Computed values

With DFT-r2SCAN, we obtain for Li on Nb's site in NbN [P-6m2] (remark: not checked against measurements) a heat of solution of lithium (references: bulk Li and bulk Nb) of 2.30 eV.
With r2SCAN+rVV10, we obtain for HNMe2 adsorbed on hydroxylated MgO(111), with 13.1 bridging OH per nm² (molecularly adsorbed at 1.09 per nm²) a Bader net charge on the adsorbed molecule or its fragments of -0.02 e and an adsorption-induced change in vacuum level, ΔE_vac of 0.40 eV.
Calculations on a pair made of a substitutional S impurity at the O site and a substitutional Ti impurity at the Hf site in monoclinic HfO2 [#14] (charge +1, spin 1/2, on the O site with 3 Hf at a mean 2.08 Å, about C1 symmetry, nucleus: Hf with 6 O at 2.03 to 2.21 Å and 1 S at 2.87 Å, 2.87 Å from the atom with the most spin) with DFT-HSE06 (remark: this charge is never the stable one) yield a site spin magnetisation (Voronoi-cell integration) of 0.036 electrons, a net p-electron spin within the atom's projector augmented-wave sphere of 0.002 electrons and a d contribution to the site's PAW-sphere spin magnetisation of 0.016 electrons.
Calculations on the band of the antisymmetric C-H stretch of CH3 bonded to C (2 modes per cell) at the reacting site after the step N-H* + Ru(EtCp)(dmpd) → N-Ru(EtCp)* + Hdmpd (dmpd = 2,4-dimethylpentadienyl) on β-Si3N4(0001) with 6.0 NH2 and 6.0 NH per nm² (1.5 nm² cell) with DFT-PBEsol (remark: the product may have lower forms) yield a mean bond length ⟨r⟩ of the stretching bonds of 1.103 Å.